An O atom (bonded to 1 Ga at 1.87 Å and 2 In at 2.07 to 2.22 Å; 3.4 Å from the defect's centre; 3.1 Å into the amorphous In3GaZn2O8 from the interface) at an O vacancy with added 2 H (charge +2; 1.3 Å into the amorphous In3GaZn2O8 from the interface) in a stack of bilayer of a-HfO2 on top of a-In3GaZn2O8 was studied in PBEsol ΔSCF on HSE06 geometries (remark: atoms' shifts narrowly missed their lab check; one small model of the interface), where its O 1s XPS peak shift toward higher binding energy from the average position inside the amorphous In3GaZn2O8 before the defect is introduced equals 0.16 eV, its O 1s binding energy shift due to initial-state effects, relative to the line averaged over the interior of the amorphous In3GaZn2O8 before the defect is introduced equals 0.31 eV and its final-state contribution to the O 1s core-level shift relative to the mean line inside defect-free amorphous In3GaZn2O8 equals -0.15 eV.

An O atom (bonded to 1 P at 1.54 Å and 1 Al at 1.79 Å with an angle of 119°; bonded to the added P; 0.7 Å into the amorphous Al2O3 from the interface) at P on In's site (charge +2; 0.4 Å into the InP from the interface) in a stack of In-terminated InP(001) capped with Al2O3 was studied in HSE06 ΔSCF (remark: atoms' shifts narrowly missed their lab check; one small model of the interface; includes a wider rearrangement of the stack; atoms move off their sites), where its O 1s chemical shift relative to the same atom in the absence of the defect equals 2.44 eV.

Within PBEsol ΔSCF on r²SCAN+rVV10 geometries, a surface O atom (bonded to H and 3 La; 0.3 Å below the adsorbate-free surface's top heavy atom) beside the adsorbed product of the step O-H* + TaCl5 → O-TaCl4* + HCl on hydroxylated hexagonal La2O3(0001) with a surface OH concentration of 10.0 × 10¹⁴ cm⁻² (adsorbed at a surface density of 0.83 × 10¹⁴ per cm²) (remark: its lab check passed, but had no case like this; one of several forms of this termination; the surface is metastable, as it has a lower form; the substrate's O line converged slowly; the product may have lower forms; a little less sure, as it converged slowly) is found to have an O 1s BE shift from the substrate signal of 1.87 eV.

Within HSE06 ΔSCF, an O atom (bonded to 1 H at 0.98 Å and 2 Al at 1.80 to 1.86 Å; bonded to the added H; 3.1 Å into the amorphous Al2O3 from the interface) at an O vacancy with added H (charge +3; 3.7 Å into the amorphous Al2O3 from the interface) in a stack of amorphous Al2O3 on amorphous InGaZn4O7 (remark: atoms' shifts narrowly missed their lab check; one small model of the interface; includes a wider rearrangement of the stack; atoms move off their sites; the passivant doesn't stay bonded at the defect; a lower structure may be missing) is found to have an O 1s XPS peak shift toward higher binding energy from the average position inside the amorphous Al2O3 before the defect is introduced of 2.77 eV.

An O atom (bonded to 1 H at 0.98 Å, 1 Zn at 1.95 Å and 1 Hf at 2.15 Å; bonded to the added H; 0.2 Å into the amorphous HfO2 from the interface) at an O vacancy with added H (charge +3; 1.0 Å into the amorphous HfO2 from the interface) in a stack of bilayer of a-HfO2 on top of a-InGaZn4O7 was studied in r²SCAN ΔSCF on HSE06 geometries (remark: atoms' shifts narrowly missed their lab check; one small model of the interface; includes a wider rearrangement of the stack; atoms move off their sites; the passivant doesn't stay bonded at the defect), where its O 1s chemical shift relative to the same atom in the absence of the defect equals 2.32 eV.

An O atom (of a hydroxyl; neighbours Zn at 2.10 Å (which has 3 O), In at 2.30 Å (6 O), In at 2.36 Å (6 O); H at 0.981 Å; 0.98 Å from the defect) at interstitial H (charge -1; as a hydroxyl; nearest metals In at 2.6 Å, Zn at 2.8 Å, In at 2.8 Å, In at 2.9 Å and In at 3.0 Å) in amorphous In-Ga-Zn oxide (In:Ga:Zn = 3:1:1) was studied in r²SCAN ΔSCF (remark: a learned potential made the glass; it may ionize in a larger cell; metals trap two of the electrons, and in HSE06 such forms are almost never as stable as charge +1; includes a lasting rearrangement of the glass; without the cell's charged background, about 0.2 eV higher per unit of positive charge), where its O 1s core-level binding energy shift relative to the O average in the defect-free film equals 0.99 eV.

An O atom (in CO; bonded to C) of reacted Mo(CO)6 (split into C5MoO5 (on Pt) and CO (on Pt)) on Pt(111) (clean surface) (adsorbed at a surface density of 0.94 × 10¹⁴ per cm²) was studied in RPBE ΔSCF on r²SCAN+rVV10 geometries (remark: not checked against measurements; other products may be lower), where its core-level shift (CLS) of O 1s, after addition of the surface's pre-adsorption work function, with respect to O bound to C in the free hexacarbonylmolybdenum(0) molecule equals -1.54 eV.

An O atom (bonded to 2 W at 2.08 to 2.23 Å, 1 Hf at 2.17 Å and 1 La at 2.79 Å; bonded to the added La; 1.7 Å into the monoclinic HfO2(010) from the electrode's outer plane) at La on Hf's site (2.7 Å into the monoclinic HfO2(010) from the electrode's outer plane) in a stack of monoclinic HfO2(010) between W(110) electrodes with 5.6 more O per nm² was studied in r²SCAN ΔSCF (remark: atoms' shifts narrowly missed their lab check; one small model of the interface; includes a wider rearrangement of the stack; atoms move off their sites; the shift's zero is unsure by a few tenths of an eV), where its ΔEB(O 1s) with respect to the mean EB 3 to 5.5 Å from the metal in monoclinic HfO2(010) without the defect equals -0.74 eV.

Within r²SCAN ΔSCF on HSE06 geometries, an O atom (bonded to 1 H at 0.97 Å and 3 Ga at 2.04 to 2.17 Å; bonded to the added H; 0.7 Å into the β-Ga2O3 from the interface) at interstitial H (charge +1; 0.1 Å into the amorphous Al2O3 from the interface) in a stack of amorphous Al2O3 on the (-201) surface of β-Ga2O3 (remark: atoms' shifts narrowly missed their lab check; one small model of the interface; the glass has partly ordered) is found to have a shift in O 1s binding energy relative to the average O 1s line in pristine β-Ga2O3 of 2.37 eV.

Within HSE06 ΔSCF on r²SCAN geometries, sulfur replacing oxygen neighboring an oxygen monovacancy in monoclinic hafnium dioxide in #14 (charge -2, on the O site with 3 Hf at 2.04 to 2.14 Å, atom: O with 4 Hf at 2.02 to 2.37 Å and 1 S at 2.54 Å, 2.5 Å from the defect) (remark: such values missed their lab check) is found to have an O 1s core-level shift relative to the same site in the perfect crystal of -0.79 eV and an O 1s binding energy minus its site-averaged value in the defect-free lattice of -0.53 eV.

Within HSE06 ΔSCF on r²SCAN geometries, an O atom (neighbours Ga at 1.84 Å (which has 5 O), Ga at 1.85 Å (4 O), In at 2.15 Å (6 O)) in amorphous InGaO_x (In/Ga = 1/2) (quenched sample no. 7, free of defects) (remark: not checked against measurements; a learned potential made the glass) is found to have an O 1s core-level binding energy shift relative to the O average in the defect-free film of -0.06 eV.

Within LAK ΔSCF on r²SCAN geometries, an O atom (neighbours Zn at 2.00 Å (which has 4 O), In at 2.11 Å (5 O), In at 2.19 Å (6 O), In at 2.41 Å (5 O); 3.24 Å from the defect) at an O vacancy (charge 0; the missing O was bonded to 3 In; nearest metals In at 1.7 Å, In at 1.8 Å, In at 2.1 Å, In at 3.5 Å and In at 3.8 Å) in amorphous In-Zn oxide (In:Zn = 5:1) (remark: not checked against measurements; a learned potential made the glass; it may ionize in a larger cell) is found to have an O 1s core-level binding energy shift relative to the O average in the defect-free film of 0.03 eV.

Within HSE06 ΔSCF, an O atom (bonded to 2 Si at 1.60 to 1.64 Å with an angle of 142°; 2.7 Å from the defect's centre; 1.7 Å into the Si from the interface) at interstitial O (charge 0; 0.1 Å into the Si from the interface) in a stack of SiO2 on (001)-oriented Si with 1.5% compressive biaxial strain applied (remark: atoms' shifts narrowly missed their lab check; one small model of the interface; includes this model's interface dipole) is found to have an O 1s XPS peak shift toward higher binding energy from the average position inside the amorphous SiO2 before the defect is introduced of -1.32 eV.

An O atom (bonded to Ru, and to Al of the surface; one of 3 alike) of intact adsorbed RuO4 on Al(111) (clean surface) (adsorbed at a surface density of 0.91 × 10¹⁴ per cm²) was studied in RPBE ΔSCF on r²SCAN+rVV10 geometries (remark: not checked against measurements; at best metastable, as a reacted form is lower), where its O 1s binding energy shift relative to O bonded to Ru in gas-phase RuO4 (work function of the adsorbate-free surface added) equals -5.70 eV.

Within r²SCAN ΔSCF, an O atom (neighbours Ga at 1.77 Å (which has 4 O), Zn at 1.97 Å (3 O), Zn at 2.01 Å (5 O); 2.84 Å from the defect) at interstitial H (charge -1; as H on metal; nearest metals Zn at 1.7 Å, Zn at 1.7 Å, Zn at 3.2 Å, Ga at 3.3 Å and Ga at 3.3 Å) in amorphous Ga-Zn oxide (Ga:Zn = 1:1) (remark: not checked against measurements; a learned potential made the glass; usually not the lowest form at this charge; without the cell's charged background, about 0.2 eV higher per unit of positive charge) is found to have an O 1s core-level binding energy shift relative to the O average in the defect-free film of -1.37 eV.

A beryllium substitutional neighboring an oxygen substitutional in diamond (carbon) (charge 0, atom: O with 3 C at 1.59 to 1.60 Å and 1 Be at 1.68 Å, part of the defect) was studied in HSE06 ΔSCF on r²SCAN geometries (remark: such values missed their lab check; one k-point can split like atoms by about 0.3 eV), where its O 1s XPS chemical shift vs. interstitial O (q = 0) equals 3.20 eV.